Calculated properties

I1 In2 Li1 S3 (Cm), on the lattice of LiIn2Se3I by rSCAN (remark: doubtful) → reciprocal of the direction-averaged inverse hole effective mass 1.160 m_e
Co1 Fe4 Sn2 (R-3m) by SCAN+rVV10 → theoretical VBM–CBM gap 0.00 eV
Ni3 Pt4 W2 (C2/m), -2.4% uniaxial strain along [100] by r2SCAN → cell volume per atom 13.6 Å3/atom
Bi6 In2 N1 (Fm-3m) by AM05 (remark: doubtful: it includes the strain energy of another functional's geometry) → formation energy 0.33 eV/atom
WB4 (Immm), +1.12% shear strain between [100] and [010] by HSE06 → average DOS within approximately ±0.2 eV of the Fermi level 0.063 states/eV per atom, energy relative to the unstrained structure 1.020 meV/atom, tangential stress 3.472 GPa
K1 Li1 Nb2 S6 (R3), +1% biaxial strain in the (10-10) plane by r2SCAN → reciprocal of the direction-averaged inverse hole effective mass 0.819 m_e, energy relative to the unstrained structure 0.721 meV/atom, average in-plane stress (tensile positive) 0.515 GPa
cubic Mn2O3 by LAK → magnetization M 1.60 μB per atom
Ga2 Mn1 O6 Pb2 (R-3m), at 5 GPa by LDA → average DOS within approximately ±0.4 eV of the Fermi level 0.288 states/eV per atom, spin polarisation in the vicinity of the Fermi level 53.45 %, largest atomic spin magnetic moment 3.842 Bohr magnetons